DFT results

Within a dielectric-dependent hybrid + SOC, the CaZr0.5Ge0.5O3/silver niobate heterojunction on a (001) CaZr0.5Ge0.5O3 substrate is found to have a valence band lineup (CaZr0.5Ge0.5O3 measured from AgNbO3) of -1.60 eV, a theoretical band gap of CaZr0.5Ge0.5O3 of 6.66 eV and a theoretical band gap of AgNbO3 of 2.06 eV.
the BaSn0.75Ge0.25O3/strontium zirconate heterojunction on a (001) SrZrO3 substrate was studied in a dielectric-dependent hybrid + SOC, where its valence band lineup (BaSn0.75Ge0.25O3 measured from SrZrO3) equals 0.225 eV, its theoretical band gap of BaSn0.75Ge0.25O3 equals 2.37 eV and its theoretical band gap of SrZrO3 equals 5.93 eV.
Within a dielectric-dependent hybrid + SOC, the lead titanate/sodium antimonate heterojunction on a (001) LSAT substrate is found to have a valence band lineup (PbTiO3 measured from NaSbO3) of 2.21 eV, a theoretical band gap of PbTiO3 of 2.30 eV and a theoretical band gap of NaSbO3 of 3.64 eV.
Within HSE06 + SOC, the InGaN (In fraction 0.25)/gallium nitride heterojunction on a (0001) GaN substrate (remark: this method failed a lab check: barrier for holes) is found to have a valence band lineup (In0.25Ga0.75N measured from GaN) of 0.271 eV.
Within HSE06 + SOC, In0.6875Ga0.3125As/In0.25Al0.75As0.5625Sb0.4375 on In0.75Al0.25As(001) is found to have a valence band lineup (In0.6875Ga0.3125As measured from In0.25Al0.75As0.5625Sb0.4375) of -0.0104 eV and a theoretical band gap of In0.6875Ga0.3125As of 0.405 eV.
Within a dielectric-dependent hybrid + SOC, the sodium antimonate/lead titanate heterojunction on a (001) SrTiO3 substrate is found to have a valence band lineup (NaSbO3 measured from PbTiO3) of -1.96 eV, a theoretical band gap of NaSbO3 of 3.31 eV and a theoretical band gap of PbTiO3 of 2.41 eV.
the KTa0.5Sb0.5O3/BiLuO3 heterojunction on a (001) LaScO3 substrate was studied in a dielectric-dependent hybrid + SOC, where its valence band lineup (KTa0.5Sb0.5O3 measured from BiLuO3) equals -1.34 eV, its theoretical band gap of KTa0.5Sb0.5O3 equals 4.50 eV and its theoretical band gap of BiLuO3 equals 3.56 eV.
Within HSE06 + SOC, the AlGaN (Al fraction 0.3125)/aluminum nitride heterojunction on a (10−10) AlN substrate (remark: this method failed a lab check: barrier for holes) is found to have a valence band lineup (Al0.3125Ga0.6875N measured from AlN) of 0.630 eV.